Computed values

B at the Ir(111)/TiN(111) coincidence interface with N-terminated TiN (A = 1.02 nm² per solute, coincidence lattice of 16:13 surface meshes, azimuthal rotation 13.9°, TiN strained by 0.8% and 0.8%) was studied in DFT-r2SCAN (remark: not checked against measurements; an idealized interface, with no sites tried inside the TiN), where its free-surface segregation energy from an interstitial site in bulk Ir (negative if bound), solute on the Ir fracture surface equals -2.00 eV.
Within DFT-r2SCAN, B segregated at the Σ9 (221)[11̄0] symmetric tilt grain boundary in fcc Ir (one impurity atom per 0.89 nm²) (remark: not checked against measurements) is found to have an energy change on moving the solute from an interstitial site in bulk Ir to its most stable site on either fracture surface of -1.74 eV.